First-principles data

| compound | symmetry | case | functional | calculated band gap [eV] |
|---|---|---|---|---|
| Ga$_{4}$TeSe$_{2}$S | Cm, No. 8 | - | HSE06+D3(BJ) | 1.53 |
| SrCaMg4Si2Sn2 | Amm2 | - | r²SCAN | 0.00 |
| Ag3PdNi | P2/m | - | HSE12 | 0.00 |
| Cd$_{2}$GeS$_{4}$ | I-4, No. 82 | in the unit cell of Cd$_{2}$GeSe$_{4}$ | RS-DDH | 2.72 |